Calculated properties

When an N vacancy with added H near the interface of Si3N4 on the polar faces of Al0.25Ga0.75N (1.2 Å into the amorphous Si3N4 from interface 1, the metal face, (0001), of Al0.25Ga0.75N against Si3N4) is calculated with r2SCAN (remark: one site in one model; a metastable level in HSE06; the same calculation in HSE06 missed its lab check), the ε(+1/0) − E_VBM, Al₀.₂₅Ga₀.₇₅N is 1.54 eV.

We ran TASK on an Al vacancy near the interface of SiO2 on the polar faces of Al0.25Ga0.75N (3.9 Å into the Al0.25Ga0.75N from interface 2, the N face, (000-1), of Al0.25Ga0.75N against SiO2, at a site bonded to 4 N) (remark: one site in one model; not converged with the cell's size; an unsure charge correction; the same calculation in HSE06 missed its lab check) and found that its ε(-2/-3) − E_VBM, Al₀.₂₅Ga₀.₇₅N is 1.60 eV.